With DFT-PBEsol, we obtain for As1 Fe2 P1 Te2 in P-1 a v_t (polycrystal) of 3.700 km/s and a Debye temperature from elastic constants of 474.8 K.

With PET-MAD-S 1.6 (machine-learned potential), we obtain for Cs4CdHgBr2 in Amm2 a v_t (polycrystal) of 1.106 km/s and a Debye temperature from elastic constants of 98.46 K.

Calculations on Br1 Te1 Tl3 in C2/m with rVV10 yield a v_t (polycrystal) of 0.782 km/s and a Debye temperature from elastic constants of 79.12 K.

Calculations on Br4 F4 K1 Rb3 in Amm2 with DFT-PBEsol yield a v_t (polycrystal) of 1.480 km/s and a Debye temperature from elastic constants of 167.7 K.

Calculations on Mo1 Nb4 Ta1 W6 in I4/mmm with PET-MAD-S 1.6 (machine-learned potential) yield a v_t (polycrystal) of 2.155 km/s and a Debye temperature from elastic constants of 281.1 K.

With DFT-PBEsol, we obtain for Pt3AuAl8 in Pm-3m a v_t (polycrystal) of 2.134 km/s and a Debye temperature from elastic constants of 277.0 K.

With PET-OMat-S (machine-learned potential), we obtain for Ag2 Al7 Cu2 In1 in Fmm2 a v_t (polycrystal) of 2.494 km/s and a Debye temperature from elastic constants of 316.9 K.

With DFT-PBEsol, we obtain for La5YSnSiC2 in Immm a v_t (polycrystal) of 2.699 km/s and a Debye temperature from elastic constants of 301.2 K.

Calculations on Ba3 Sn2 Sr1 Te6 in Cm with DFT-r2SCAN yield a v_t (polycrystal) of 1.839 km/s and a Debye temperature from elastic constants of 178.5 K.

Calculations on In3GaS4Te2 in P1 with PET-OMat-S (machine-learned potential) yield a v_t (polycrystal) of 1.639 km/s and a Debye temperature from elastic constants of 171.9 K.

With DFT-HSE06, we obtain for Y2RuSi in Amm2 a v_t (polycrystal) of 2.454 km/s and a Debye temperature from elastic constants of 293.6 K.

With DFT (LDA), we obtain for Cd3 Mg1 S3 Se1 in Amm2 a v_t (polycrystal) of 1.959 km/s and a Debye temperature from elastic constants of 227.5 K.

Calculations on As4 Ca4 Hg3 Zn1 in P1 with PET-MAD-S 1.6+D3(BJ) (machine-learned potential) yield a v_t (polycrystal) of 1.871 km/s and a Debye temperature from elastic constants of 214.8 K.

Calculations on As1 Co2 O2 Sb1 in P2₁ with DFT-PBEsol yield a v_t (polycrystal) of 3.155 km/s and a Debye temperature from elastic constants of 454.2 K.

Calculations on CuAuIn4 in P4/mmm with PET-OMAD-S (machine-learned potential) yield a v_t (polycrystal) of 1.537 km/s and a Debye temperature from elastic constants of 184.0 K.

Calculations on KNaCu2Br4 in I222 with DFT-PBEsol yield a v_t (polycrystal) of 1.064 km/s and a Debye temperature from elastic constants of 116.6 K.

With DFT-PBEsol, we obtain for Co2 La2 Pb1 Si1 in P4mm a v_t (polycrystal) of 1.788 km/s and a Debye temperature from elastic constants of 214.8 K.

With PET-OMAD-S (machine-learned potential), we obtain for Cu2 Ga1 In1 Se4 in I-4 a v_t (polycrystal) of 2.006 km/s and a Debye temperature from elastic constants of 236.6 K.

With DFT-PBEsol, we obtain for Ru1 Ti3 in Cmcm a v_t (polycrystal) of 2.974 km/s and a Debye temperature from elastic constants of 401.5 K.

Calculations on As4 Fe1 Ir3 Rb2 in C222 with PET-OMat-S (machine-learned potential) yield a v_t (polycrystal) of 1.944 km/s and a Debye temperature from elastic constants of 227.1 K.

Calculations on InB4P4Sb in I-4 with DFT-PBEsol yield a v_t (polycrystal) of 4.626 km/s and a Debye temperature from elastic constants of 619.0 K.

Calculations on C6 Nb1 Ti1 W4 in P-6m2 with DFT-PBEsol yield a v_t (polycrystal) of 3.989 km/s and a Debye temperature from elastic constants of 603.4 K.

Calculations on Ag1 Al6 Cu1 Ti4 in C2/m with SevenNet-l3i5 (machine-learned potential) yield a v_t (polycrystal) of 3.024 km/s and a Debye temperature from elastic constants of 401.5 K.

With DFT-PBEsol, we obtain for Al2 Ga1 N3 in Cmc2₁ a v_t (polycrystal) of 5.202 km/s and a Debye temperature from elastic constants of 779.3 K.